DFT results

Ni3RhBe4 (Im-3m) by DFT-PBE -> calculated bandgap 0.00 eV
InSnTe (indium tin telluride) (P-3m1) by DFT-HSE06 -> calculated bandgap 0.46 eV
NaBeP (sodium beryllium phosphide) (P6$_{3}$/mmc) by DD-r²SCANH -> calculated bandgap 2.55 eV
Sn$_{2}$(BO$_{3}$)I (P321) by DFT-HSE06 -> calculated bandgap 2.87 eV
(PH4)(PO2F2) (Cmme) by r²SCAN+rVV10 -> calculated bandgap 5.85 eV
HgB$_{2}$S$_{4}$ (I-4) by DFT-HSE06 -> calculated bandgap 2.58 eV
PtGeS (Pca2$_{1}$) by DFT-HSE06 -> calculated bandgap 1.42 eV
Tl5Se2I (I4/mcm) by DD-r²SCANH with spin-orbit coupling -> calculated bandgap 1.08 eV
K$_{3}$SbS$_{4}$ (I-43m) by G0W0 with spin-orbit coupling -> calculated bandgap 4.27 eV
Sb$_{2}$TeSe$_{2}$ (R3m) by DFT-HSE06 -> calculated bandgap 0.68 eV
Mg2H3(BH4) (C2) by DFT-HSE06 -> calculated bandgap 4.50 eV
RbLiWO$_{4}$ (rubidium lithium tungsten oxide) (I-4) by DFT-HSE06 -> calculated bandgap 6.37 eV
SrZrO3 (P4/mbm) by DFT-HSE06 -> calculated bandgap 4.82 eV
RbTaF$_{6}$ (rubidium tantalum fluoride) (R-3) by DFT-HSE06 -> calculated bandgap 8.61 eV
FeO$_{2}$ (iron oxide) (C2/m) by r²SCAN+U -> calculated bandgap 0.90 eV
K$_{2}$BeTiO$_{4}$ (potassium beryllium titanium oxide) (C222$_{1}$) by DFT-r2SCAN -> calculated bandgap 4.86 eV
LiTiPtGa intermetallic (F-43m), start: r²SCAN by GW (G0W0 from r²SCAN) -> calculated bandgap 1.38 eV
Cs$_{2}$AcBr$_{5}$ (cesium actinium bromide) (Cmcm) by DFT-PBE -> calculated bandgap 4.19 eV
MnBe2P2 (P-3m1) by r²SCAN+rVV10 -> calculated bandgap 0.00 eV
Rb$_{3}$Lu$_{2}$InO$_{6}$ (rubidium lutetium indium oxide) (C2/m) by an optimally tuned hybrid with spin-orbit coupling -> calculated bandgap 5.19 eV
Ba2AgTeO6 (I4/m) by DFT-HSE06 -> calculated bandgap 1.50 eV
Sr2YSbO6 (P21/c) by r²SCANh -> calculated bandgap 5.77 eV
KFeF$_{4}$ (potassium iron fluoride) (Cmcm) by DFT-HSE06 -> calculated bandgap 4.91 eV
BiIrSe$_{2}$S (Pnma) by DFT-HSE06 -> calculated bandgap 1.04 eV